With rev-vdW-DF2//r2SCAN+rVV10, we obtain for the reaction Si3H8(g) → SiH(SiH3)2* + H* (dissociative adsorption) at neighbouring atoms of two dimers in one row (bare Si and bare Si) on otherwise H-covered Si(001)-2×1 (2.36 nm² cell) (remark: not checked against measurements) an adsorption energy before reaction (negative if bound) of -0.69 eV and a reaction energy (from the separated reactants to the product) of -2.77 eV.

Calculations on the reaction BCl3 → BCl2* + Cl* (dissociative adsorption) on bare α-quartz SiO2(0001), closed by siloxane bridges (1.44 nm² cell) with rev-vdW-DF2//r2SCAN+rVV10 (remark: not checked against measurements) yield an adsorption energy before reaction (negative if bound) of -0.32 eV.